Computed values

We ran r²SCAN+rVV10 on NaSc2InS4 (R-3m) and found that its ρ_calc is 3.51 g cm⁻³ and its cohesive energy is 4.84 eV per atom.
When NaMnFeF7 (C2/c) is calculated with PET-OMat, harmonic (on a structure that the potential relaxed and DFT didn't), the lowest Γ-point optical phonon frequency from a machine-learned potential (negative if imaginary) is -28 cm⁻¹, the highest Γ-point phonon frequency without LO-TO splitting (machine-learning potential) is 602 cm⁻¹, the minimum phonon frequency over cell-doubling q-points with a machine-learned interatomic potential (negative values denote imaginary frequencies) is -7 cm⁻¹, the largest imaginary phonon frequency from a machine-learning potential (given as negative, 0 if none) is -28 cm⁻¹ and the highest phonon frequency from a machine-learned interatomic potential is 634 cm⁻¹.
We ran PBE on V4Cr3Sn (Im-3m) and found that its total magnetic moment per atom is 0.00 μ_B/atom.
When Tl2HgSb2Te5 (R3m) is calculated with r²SCAN+rVV10, the shear modulus is 10 GPa and the tensile modulus is 28 GPa.